Computed values

Q: What does r²SCAN give for Ru4Pt3 (No. 139)?
A: The shear elastic modulus is 159 GPa and the modulus of elasticity in tension is 405 GPa.

Task: estimate the r²SCAN result for Mg3Co2 (P4132).
Answer: shear elastic modulus 33 GPa and modulus of elasticity in tension 87 GPa

Q: What does r2SCAN+rVV10 give for CsHf6N8 (No. 164)?
A: The shear elastic modulus is 48 GPa and the modulus of elasticity in tension is 125 GPa.

Task: estimate the r2SCAN+rVV10 result for Ta8Nb8InSe6S (No. 99).
Answer: shear elastic modulus 63 GPa and modulus of elasticity in tension 157 GPa

Task: estimate the r2SCAN+rVV10 result for CaGaN (No. 129).
Answer: shear elastic modulus 60 GPa and modulus of elasticity in tension 146 GPa

Task: estimate the r²SCAN result for Ac3Pd4H12 (No. 229).
Answer: shear elastic modulus 28 GPa and modulus of elasticity in tension 76 GPa

Q: What does r²SCAN give for Ir5HgSn6 (No. 164)?
A: The shear elastic modulus is 46 GPa and the modulus of elasticity in tension is 123 GPa.

Task: estimate the r²SCAN result for Sm3Si6N11 (P4bm).
Answer: shear elastic modulus 107 GPa and modulus of elasticity in tension 262 GPa

Task: estimate the r²SCAN result for Al2Nb6O11 (No. 164).
Answer: shear elastic modulus 101 GPa and modulus of elasticity in tension 263 GPa

Q: What does r²SCAN give for CsTa6Si6N15 (No. 189)?
A: The shear elastic modulus is 57 GPa and the modulus of elasticity in tension is 149 GPa.

Q: What does r²SCAN give for Zr4N5 (No. 12)?
A: The shear elastic modulus is 124 GPa and the modulus of elasticity in tension is 312 GPa.

Task: estimate the r²SCAN result for Ta2Fe3Co4Pd9 (No. 123).
Answer: shear elastic modulus 78 GPa and modulus of elasticity in tension 206 GPa

Task: estimate the r²SCAN result for CuNi14CoTh16N32 (No. 87).
Answer: shear elastic modulus 92 GPa and modulus of elasticity in tension 237 GPa

Task: estimate the r²SCAN result for CaLa2ZrO6 (No. 4).
Answer: shear elastic modulus 48 GPa and modulus of elasticity in tension 128 GPa

Task: estimate the r2SCAN+U result for BaCdO2 (P3121).
Answer: shear elastic modulus 18 GPa and modulus of elasticity in tension 50 GPa

Task: estimate the r2SCAN+rVV10 result for ThPS (No. 129).
Answer: shear elastic modulus 53 GPa and modulus of elasticity in tension 138 GPa

Task: estimate the r²SCAN result for LiTm2PS2 (No. 164).
Answer: shear elastic modulus 40 GPa and modulus of elasticity in tension 100 GPa

Q: What does r²SCAN give for FeCoB (No. 46)?
A: The shear elastic modulus is 145 GPa and the modulus of elasticity in tension is 367 GPa.

Task: estimate the DFT-LDA result for WReAl2Ge2 (P4mm).
Answer: shear elastic modulus 149 GPa and modulus of elasticity in tension 359 GPa

Task: estimate the r²SCAN result for Zr2Se3S3 (No. 11).
Answer: shear elastic modulus 18 GPa and modulus of elasticity in tension 45 GPa

Q: What does r2SCAN+rVV10 give for Ca3MgTe4 (No. 139)?
A: The shear elastic modulus is 28 GPa and the modulus of elasticity in tension is 69 GPa.

Q: What does r²SCAN give for NiCo2AsTe2 (No. 63)?
A: The shear elastic modulus is 18 GPa and the modulus of elasticity in tension is 46 GPa.

Task: estimate the r2SCAN+rVV10 result for InZr3S6 (No. 148).
Answer: shear elastic modulus 19 GPa and modulus of elasticity in tension 48 GPa

Q: What does r²SCAN give for Mo2Pd (No. 12)?
A: The shear elastic modulus is 87 GPa and the modulus of elasticity in tension is 232 GPa.

Q: What does r²SCAN give for Cu19As2 (No. 147)?
A: The shear elastic modulus is 46 GPa and the modulus of elasticity in tension is 125 GPa.

Q: What does r²SCAN give for LaPd2Ge (No. 62)?
A: The shear elastic modulus is 30 GPa and the modulus of elasticity in tension is 83 GPa.

Q: What does r2SCAN+rVV10 give for Ba39TcBi16O16 (No. 139)?
A: The shear elastic modulus is 18 GPa and the modulus of elasticity in tension is 46 GPa.

Task: estimate the r²SCAN result for Li4MgGa2SnO8 (No. 12).
Answer: shear elastic modulus 83 GPa and modulus of elasticity in tension 205 GPa

Task: estimate the r2SCAN+rVV10 result for In2V3Cl8 (No. 12).
Answer: shear elastic modulus 10 GPa and modulus of elasticity in tension 25 GPa

Q: What does r2SCAN+rVV10 give for KNaNi2Rh2AlSi3 (No. 99)?
A: The shear elastic modulus is 30 GPa and the modulus of elasticity in tension is 74 GPa.

Task: estimate the r²SCAN result for Y3O2 (P63/mmc).
Answer: shear elastic modulus 36 GPa and modulus of elasticity in tension 94 GPa

Q: What does r²SCAN give for Na3Y4AgSe2S6 (No. 166)?
A: The shear elastic modulus is 29 GPa and the modulus of elasticity in tension is 72 GPa.